Calculated properties

formula & system & theory & remark & interatomic distance of the F-Ti bond (adsorbate to substrate) [Å] & Δz above the uppermost heavy atom of the adsorbate-free surface [Å] \\
\hline
TiN(111), with a full layer of NH in the places of the next N & F atom (bonded to Ti of the surface) of adsorbed atomic F, coverage 1.08 per nm² & r²SCAN+rVV10 & an idealized termination; a bond of the surface opens & 1.79 & 2.5 \\